RbBrF2 (R-3m) by PBEsol+D3(BJ) => static dielectric constant 5.0
CsRbAuBi (Ama2) by r2SCAN (remark: doubtful) => static dielectric constant 12.2
CsRbBr2 (R-3m) by r2SCAN => static dielectric constant 5.0
BaPtSeO6 (P312), on the lattice of BaPtTeO6 by r2SCAN+D3(BJ) => static dielectric constant 11.3
SiSnGe2O8 (Imm2) by PBEsol => static dielectric constant 15.6
MgIn2HfO6 (R3) by PBEsol => static dielectric constant 14.6
Cs3K2LiSb2 (R-3m) by r2SCAN+D4 => static dielectric constant 12.8
BaZrN2 (P4/nmm), at 4 GPa by r2SCAN => static dielectric constant 26.6
SrO2 (Cmcm), -3% uniaxial strain along [100], other dimensions held by GAM => static dielectric constant 7.0
TlTeS (P1) by PBEsol (remark: doubtful) => static dielectric constant 60.9
Mg2CuInS4 (I-42m) by PBEsol (remark: doubtful) => static dielectric constant 8.8
Be4Se3O (P-43m), +1% uniaxial strain along [110] by N12 => static dielectric constant 8.4
PNS (P32) by r2SCAN+D4 => static dielectric constant 10.1
AgSnGaF6 (P3), +3% biaxial strain in the (0001) plane, other dimensions held by PBEsol => static dielectric constant 18.5
CsRbV2N4 (F-43m) by r2SCAN (remark: doubtful) => static dielectric constant 51.7
Rb2GeF4Br2 (I4/mmm), +0.75% biaxial strain in the (100) plane by r2SCAN => static dielectric constant 4.7
K2CdSnS4 (I-4), at 1 GPa by r2SCAN => static dielectric constant 10.6
ZrRhBi (F-43m) by PBEsol (remark: doubtful) => static dielectric constant 25.5
Na3SeO4F (P-43m) by PBEsol => static dielectric constant 7.4
K2AgSb (Cmcm), -0.75% uniaxial strain along [100] by r2SCAN => static dielectric constant 10.7
LaHTe2 (P21/m) by r2SCAN => static dielectric constant 12.1
CsK3H4 (I4/mmm) by r2SCAN+D3(BJ) => static dielectric constant 10.2
elpasolite-type NaK2GaF6 (Fm-3m) by LDA => static dielectric constant 7.9
Ba4B2O6BrCl (P3m1) by PBEsol => static dielectric constant 9.5